RPBE + transition-state theory with a kT/h prefactor predicts that an As(Ga)3 dangling-bond defect near the GaAs(110)/HfO2 interface (1.2 Å into the GaAs from interface 2, the lower (110) face of GaAs against HfO2, total charge 0, reaction: As• + H2 → As-H + H) (remark: one path at one site in one model; the released atom ends up bonded, not free; not checked against measurements) has an order of magnitude, log10(k/s⁻¹), of the forward rate with zero-point vibrational energy correction at 125 °C of 6.0, an order of magnitude, log10(k/s⁻¹), of the forward rate with zero-point vibrational energy correction at 400 °C of 9.0, a log10 of the ZPE-corrected reverse rate constant in s⁻¹ at 125 °C of 7.4 and a log10 of the ZPE-corrected reverse rate constant in s⁻¹ at 400 °C of 9.9.
HISS + transition-state theory with a kT/h prefactor gives near-interface V_O in a HfO2/SiO2/Si(001) heterostructure (0.3 Å into the Si from interface 1, the upper (001) face of Si against SiO2, total charge 0, reaction: Si-Si + HF → Si-F + H-Si) (remark: one path at one site in one model; more than one step, with one saddle converged; not checked against measurements) an order of magnitude, log10(k/s⁻¹), of the forward rate with zero-point vibrational energy correction at 125 °C of -3.3, an order of magnitude, log10(k/s⁻¹), of the forward rate with zero-point vibrational energy correction at 400 °C of 3.6, a log10 of the ZPE-corrected reverse rate constant in s⁻¹ at 125 °C of -10.0 and a log10 of the ZPE-corrected reverse rate constant in s⁻¹ at 400 °C of -0.4.
HISS + transition-state theory with a kT/h prefactor gives O vacancy in the vicinity of the a-In3GaZn2O8/a-HfO2 interface (0.5 Å into the amorphous In3GaZn2O8 from interface 1, total charge 0, reaction: the O vacancy + H2 → 2 H on its cations) (remark: one path at one site in one model; not checked against measurements) an order of magnitude, log10(k/s⁻¹), of the forward rate with zero-point vibrational energy correction at 125 °C of 1.3, an order of magnitude, log10(k/s⁻¹), of the forward rate with zero-point vibrational energy correction at 400 °C of 6.3, a log10 of the ZPE-corrected reverse rate constant in s⁻¹ at 125 °C of -1.5 and a log10 of the ZPE-corrected reverse rate constant in s⁻¹ at 400 °C of 4.6.
LC-ωPBE + transition-state theory with a kT/h prefactor gives a near-interface Si dangling bond with three C back-bonds at Al2O3/4H-SiC(0001) (0.8 Å into the 4H-SiC from interface 1, the Si face, (0001), of 4H-SiC against Al2O3, total charge 0, reaction: Si• + H2 → Si-H + H) (remark: one path at one site in one model; the same calculation in HSE06 missed its lab check) an order of magnitude, log10(k/s⁻¹), of the forward rate with zero-point vibrational energy correction at 125 °C of 7.9 and an order of magnitude, log10(k/s⁻¹), of the forward rate with zero-point vibrational energy correction at 400 °C of 10.2.
r2SCAN + transition-state theory with a kT/h prefactor gives a C DB with three Si nearest neighbours near the interface of SiO2/4H-SiC, polar faces (0.8 Å into the 4H-SiC from interface 2, the C face, (000-1), of 4H-SiC against SiO2, total charge 0, reaction: C-H → bare C + H in a nearby bond) (remark: one path at one site in one model; the same calculation in HSE06 missed its lab check) an order of magnitude, log10(k/s⁻¹), of the forward rate with zero-point vibrational energy correction at 125 °C of -29.8, an order of magnitude, log10(k/s⁻¹), of the forward rate with zero-point vibrational energy correction at 400 °C of -12.1, a log10 of the ZPE-corrected reverse rate constant in s⁻¹ at 125 °C of 10.8 and a log10 of the ZPE-corrected reverse rate constant in s⁻¹ at 400 °C of 11.9.
HISS + transition-state theory with a kT/h prefactor predicts that the •Ge≡Ge3 defect near the GeO2/Ge(001) interface (0.9 Å into the Ge from interface 1, total charge -1, reaction: Ge-H + H in a bond of the channel → bare Ge + H2) (remark: one path at one site in one model; the bonds that change differ from those named; not checked against measurements) has an order of magnitude, log10(k/s⁻¹), of the forward rate with zero-point vibrational energy correction at 125 °C of 5.7, an order of magnitude, log10(k/s⁻¹), of the forward rate with zero-point vibrational energy correction at 400 °C of 8.8, a log10 of the ZPE-corrected reverse rate constant in s⁻¹ at 125 °C of -8.5 and a log10 of the ZPE-corrected reverse rate constant in s⁻¹ at 400 °C of 0.5.
r2SCAN + transition-state theory with a kT/h prefactor predicts that normal In-O bond near the interface of a-Al2O3 on a-InGaZnO4 (2.0 Å into the amorphous InGaZnO4 from interface 1, total charge 0, reaction: In-O + H2O → In-OH + H-O) (remark: one path at one site in one model; the bonds that change differ from those named; not checked against measurements) has an order of magnitude, log10(k/s⁻¹), of the forward rate with zero-point vibrational energy correction at 125 °C of 9.7, an order of magnitude, log10(k/s⁻¹), of the forward rate with zero-point vibrational energy correction at 400 °C of 11.2, a log10 of the ZPE-corrected reverse rate constant in s⁻¹ at 125 °C of 7.7 and a log10 of the ZPE-corrected reverse rate constant in s⁻¹ at 400 °C of 10.0.
r2SCAN+rVV10 + transition-state theory with a kT/h prefactor gives a Si dangling bond (backed by two N and one O) near the interface of Si4O5N2 on Si(001) (4.1 Å into the amorphous Si4O5N2 from interface 1, total charge 0, reaction: Si-H + HF → Si-F + H2) (remark: one path at one site in one model; an end point may not be fully relaxed; more than one step, with one saddle converged; not checked against measurements) an order of magnitude, log10(k/s⁻¹), of the forward rate with zero-point vibrational energy correction at 125 °C of 0.9 and an order of magnitude, log10(k/s⁻¹), of the forward rate with zero-point vibrational energy correction at 400 °C of 6.0.
RPBE + transition-state theory with a kT/h prefactor gives a regular Al-O bond near the interface of amorphous Al2O3 on amorphous InGaZn4O7 (2.9 Å into the amorphous Al2O3 from interface 1, total charge 0, reaction: Al-O + H2 → Al-H + H-O) (remark: one path at one site in one model; the reactants have a lower arrangement; not checked against measurements) an order of magnitude, log10(k/s⁻¹), of the forward rate with zero-point vibrational energy correction at 125 °C of 9.5 and an order of magnitude, log10(k/s⁻¹), of the forward rate with zero-point vibrational energy correction at 400 °C of 11.1.
HSE06 + transition-state theory with a kT/h prefactor predicts that three-coordinated Si defect (2 × Si, 1 × O neighbors) near the interface of Si(001) with SiO2 (1.2 Å into the Si from interface 1, total charge 0, reaction: Si• + H2 → Si-H + H) (remark: one path at one site in one model; the released atom ends up bonded, not free; this method missed its lab check) has an order of magnitude, log10(k/s⁻¹), of the forward rate with zero-point vibrational energy correction at 125 °C of 3.8, an order of magnitude, log10(k/s⁻¹), of the forward rate with zero-point vibrational energy correction at 400 °C of 7.7, a log10 of the ZPE-corrected reverse rate constant in s⁻¹ at 125 °C of -0.6 and a log10 of the ZPE-corrected reverse rate constant in s⁻¹ at 400 °C of 5.1.
r2SCAN + transition-state theory with a kT/h prefactor predicts that a threefold-coordinated N with a dangling bond (bonded to two Si and one Ga) near Si3N4/GaN interfaces on polar GaN faces (1.1 Å into the amorphous Si3N4 from interface 1, the Ga face, (0001), of GaN against Si3N4, total charge 0, reaction: N-H → bare N + H on a nearby anion) (remark: one path at one site in one model; not checked against measurements) has an order of magnitude, log10(k/s⁻¹), of the forward rate with zero-point vibrational energy correction at 125 °C of -14.2, an order of magnitude, log10(k/s⁻¹), of the forward rate with zero-point vibrational energy correction at 400 °C of -2.9, a log10 of the ZPE-corrected reverse rate constant in s⁻¹ at 125 °C of -11.7 and a log10 of the ZPE-corrected reverse rate constant in s⁻¹ at 400 °C of -1.4.
HISS + transition-state theory with a kT/h prefactor gives near-interface regular oxygen atom, a-HfO2 on a-InGaZnO4 (0.9 Å into the amorphous InGaZnO4 from interface 2, total charge +1, reaction: O-H → H on another O, sought towards the channel's middle) (remark: one path at one site in one model; not checked against measurements) an order of magnitude, log10(k/s⁻¹), of the forward rate with zero-point vibrational energy correction at 125 °C of 1.2, an order of magnitude, log10(k/s⁻¹), of the forward rate with zero-point vibrational energy correction at 400 °C of 6.2, a log10 of the ZPE-corrected reverse rate constant in s⁻¹ at 125 °C of 3.3 and a log10 of the ZPE-corrected reverse rate constant in s⁻¹ at 400 °C of 7.4.
HSE06 + transition-state theory with a kT/h prefactor predicts that a Ge dangling-bond centre with two Ge and one Si neighbours near the interface of SiO2 and relaxed Si0.25Ge0.75(001) (0.5 Å into the Si0.25Ge0.75 from interface 2, total charge 0, reaction: Ge• + H2 → Ge-H + H) (remark: one path at one site in one model; the released atom ends up bonded, not free; the reactants have a lower arrangement; this method missed its lab check) has an order of magnitude, log10(k/s⁻¹), of the forward rate with zero-point vibrational energy correction at 125 °C of 9.4 and an order of magnitude, log10(k/s⁻¹), of the forward rate with zero-point vibrational energy correction at 400 °C of 11.1.
HISS + transition-state theory with a kT/h prefactor predicts that a near-interface Si dangling-bond defect (two Ge neighbors, one O neighbor) in HfO2/SiO2/strained Si0.75Ge0.25(001) (lattice-matched in plane to Si) (0.4 Å into the Si0.75Ge0.25 from interface 4, the lower (001) face of Si0.75Ge0.25 against SiO2, total charge 0, reaction: Si-H + H2O → Si-OH + H2) (remark: one path at one site in one model; the molecule starts bonded to another atom; more than one step, with one saddle converged; not checked against measurements) has an order of magnitude, log10(k/s⁻¹), of the forward rate with zero-point vibrational energy correction at 125 °C of -18.4 and an order of magnitude, log10(k/s⁻¹), of the forward rate with zero-point vibrational energy correction at 400 °C of -5.4.
RPBE + transition-state theory with a kT/h prefactor gives normal Ga-O bond near the interface of a-Al2O3 on a-InGa3Zn2O8 (0.9 Å into the amorphous InGa3Zn2O8 from interface 2, total charge 0, reaction: Ga-O + H2 → Ga-H + H-O) (remark: one path at one site in one model; not checked against measurements) an order of magnitude, log10(k/s⁻¹), of the forward rate with zero-point vibrational energy correction at 125 °C of 1.6, an order of magnitude, log10(k/s⁻¹), of the forward rate with zero-point vibrational energy correction at 400 °C of 6.4, a log10 of the ZPE-corrected reverse rate constant in s⁻¹ at 125 °C of 10.6 and a log10 of the ZPE-corrected reverse rate constant in s⁻¹ at 400 °C of 11.8.
HSE06 + transition-state theory with a kT/h prefactor gives an O vacancy near the interface of amorphous Al2O3 on bixbyite In2O3(001) (5.2 Å into the amorphous Al2O3 from interface 1, total charge +2, reaction: H in the O vacancy + H on a nearby anion → the vacancy + H2) (remark: one path at one site in one model; not checked against measurements) an order of magnitude, log10(k/s⁻¹), of the forward rate with zero-point vibrational energy correction at 125 °C of 5.8, an order of magnitude, log10(k/s⁻¹), of the forward rate with zero-point vibrational energy correction at 400 °C of 8.9, a log10 of the ZPE-corrected reverse rate constant in s⁻¹ at 125 °C of 9.7 and a log10 of the ZPE-corrected reverse rate constant in s⁻¹ at 400 °C of 11.2.